Computed values

* 2H polytype of WSe$_2$ (P63/mmc) with chlorine replacing 6.25% of the selenium (2.0×10²¹ dopant atoms per cm³), bulk layered crystal, periodic array of neutral dopants, at the undoped r2SCAN+rVV10 lattice: r2SCAN+rVV10 (remark: not checked against measurements; rough, as the carriers share unlike valleys) mean linear lattice strain if the cell were freed -0.251 %, lattice strain along c if the cell were freed -0.214 %, lattice strain perpendicular to c if the cell were freed -0.270 %, linear lattice strain per dopant density -1.24 Å³, theoretical change in the band gap from the dopants' lattice strain alone -0.008 eV